| Crystal | Symmetry | Functional | Remark | Enthalpy of formation [eV per atom] |
|---|---|---|---|---|
| InPb2BiO6 | Fm-3m | SevenNet-l3i5 (machine-learned potential) | - | -1.01 |
| rhombohedral ordered Sn1.5Ge1.5N4 | R3 | revPBE+D3(BJ) | - | 0.15 |
| tetragonal LaVZn2 | P4/mmm | PET-OMat-S (machine-learned potential) | not the ground state | 0.05 |
| orthorhombic LiO5TiW | Amm2 | DFT (PBE) | doubtful: it includes the strain energy of another functional's geometry | -2.41 |
| GeBi3InSe7 | P3m1 | r²SCAN+rVV10 | - | -0.44 |
| monoclinic BrCu2N | C2 | DFT (PBE) | doubtful: it includes the strain energy of another functional's geometry | 0.49 |
| monoclinic HgMg3S3Te | Cm | DFT (PBEsol) | - | -1.00 |
| hexagonal PbTaTe3 | P63/mmc | PET-OMat-S (machine-learned potential) | - | -0.10 |
| orthorhombic GeSiV | F222 | PET-OMat-S (machine-learned potential) | - | -0.28 |
| monoclinic Mg6S2SeTe3 | Cm | BLYP | doubtful: it includes the strain energy of another functional's geometry | -1.26 |
| tetragonal Ca2Cl2Cu3O4 | I4/mmm | DFT-LDA | - | -1.72 |
| hexagonal ordered Cd0.5Zn0.5Te | P63mc | PET-OMat-S (machine-learned potential) | - | -0.45 |